[r2SCAN] La5InSe4 (I4/m): formation energy = -1.93 eV per atom
[r2SCAN+D3(BJ)-ATM] Y3VO6 (R3): formation energy = -3.50 eV per atom
[SevenNet-0 (machine-learned potential)] Ta2CuCS2 (P3m1): formation energy = -0.73 eV per atom
[MACE-MPA-0 (machine-learned potential)] corundum-type Mg4Ta2O9, P-3c1 order with 50% unlike pairs: formation energy = -2.99 eV per atom
[PET-OMAD-S (machine-learned potential)] Si3Se4 (C2/m): formation energy = -0.15 eV per atom
[WC] Y2BiO2 (I4/mmm) (remark: doubtful: it includes the strain energy of another functional's geometry): formation energy = -2.78 eV per atom
[WC] Ag2CuAu9 (C2/m) (remark: doubtful: it includes the strain energy of another functional's geometry): formation energy = -0.03 eV per atom
[PBEsol] Au4AgPd (C2/m): formation energy = -0.08 eV per atom